First-principles data

VSiSb (P4/nmm), niobium at the vanadium position, substituted fraction x = 1/8; TPSS; DOS within ~0.4 eV of EF 0.286 states/eV per atom
CaLa2Ag3Au3 intermetallic (P-62m); r2SCAN; DOS within ~0.4 eV of EF 0.614 states/eV per atom; CaLa2Ag6–CaLa2Au6 mixing energy (P6/mmm endmembers as reference) -28.38 meV/atom